## WNb9O25 [C2], (1 0 0) facet, terminated by a half layer of O over NbO
r²SCAN+U results
E_surf: 0.98 J/m2

## FeZnF4 [Cmmm], (0 1 0) facet, terminated by F over ZnFeF2
r²SCAN+U results
E_surf: 0.64 J/m2

## YOF [R-3m], H migration by the interstitial mechanism, rhombohedral, charge -1
HSE06 results
three-dimensional migration energy: 1.34 eV

## Sn6SiO8 [P63mc], (10-10) surface, ending in Sn over O
r2SCAN results
outward displacement of the outermost Sn atoms relative to the slab centre: -0.15 angstrom

## Y3AgAu2In3 [P-62m], (10-10) surface, ending in half a plane of YAgIn over In
r2SCAN results
outward displacement of the outermost In atoms relative to the slab centre: 0.28 angstrom
outward displacement of the outermost Y atoms relative to the slab centre: -0.29 angstrom
outward displacement of the outermost Ag atoms relative to the slab centre: -0.11 angstrom

## cubic spinel Ga2ZnO4, magnesium replacing gallium (MgGa)
r²SCAN with HSE06 band edges results
remark: further charges may be stable
zero-phonon energy for electron capture at a centre of charge 0: 3.45 eV
relaxation energy for electron capture in charge state 0: 1.03 eV
average vibrational quantum for electron capture by a centre of charge 0: 55 meV
Huang–Rhys factor S (lower bound, electron capture, q = 0): 18.5
classical NMP barrier (e⁻ capture, initial charge state 0): 1.43 eV
peak photon energy emitted if electron capture by the 0 charge state is radiative: 2.42 eV

## BaSb2B4O12 [C2/c], neutral B vacancy, site 8f at 0.12 0.03 0.89, B-rich
r2SCAN results
defect formation energy: 9.13 eV

## strontium sulfoapatite (Sr10P6O24S), (O_S + S_O) defect complex, charge: 0
r2SCAN results
remark: ends as another defect, in which an exchanged atom lies far from the site that it was given
energy required to interchange two atoms on nearby lattice sites: 2.92 eV

## hexagonal InNi2 [P6_3/mmc], (11-20) facet, terminated by InNi2 over InNi2
r2SCAN results
E_surf: 1.37 J/m2

## Rh2CdO4 [Fd-3m], (1 1 1) facet, terminated by a half layer of Rh over Cd, from the bulk band edges
HSE06 results
VBM depth below vacuum: 4.48 eV

## AlCo2B2 [Cmmm], (0 1 0) facet, terminated by Co over B and, on the other side, terminated by Al over Co
r2SCAN results
surface energy averaged over both terminations: 2.07 J/m2
mean direction-averaged surface stress (tensile positive): 1.0 N/m

## monoclinic Nb2CuO6 [P2_1/c], (0 1 1) facet, terminated by O over O, Nb, O, NbO, 2 O, O and Nb, from the bulk band edges
r2SCAN results
electron affinity: 6.92 eV

## PdTeSe4 [C2/m]
r²SCAN+rVV10 results
volume per atom: 24.9 Å³ per atom

## PdTe2O5 [C2/c], (1 1 -2) facet, terminated by O over O and O, from the bulk band edges
r²SCAN+rVV10 results
electron affinity: 3.41 eV

## monoclinic ZrO2 [P21/c], interstitial Zr, in the growth that favours it most
r²SCAN with HSE06 band edges results
remark: further charges may be stable
formation energy E_f of the defect with charge +4 for a Fermi level at the top of the valence band: -10.30 eV
formation energy E_f of the defect with charge +3 for a Fermi level at the top of the valence band: -7.44 eV
formation energy E_f of the defect with charge +2 for a Fermi level at the top of the valence band: -3.90 eV
formation energy E_f of the defect with charge +1 for a Fermi level at the top of the valence band: 0.02 eV
formation energy E_f of the defect with charge 0 for a Fermi level at the top of the valence band: 4.33 eV

## BxPd1−xN (x = 0.933) [P6_3/mmc], randomly mixed alloy
r²SCAN+rVV10 results
remark: The cell didn't keep the structure that is given, since its atoms moved up to 1.4 Å from their sites and it was strained by 8%, so its values are those of a distorted form
volume per atom: 9.4 Å³ per atom